At the r2SCAN level, the (100) surface of SrMg2InSn (I4mm) (9.3 Å film) (remark: doubtful: the k-mesh, or the interpolation on it, may be too coarse) shows a work function of 3.51 eV.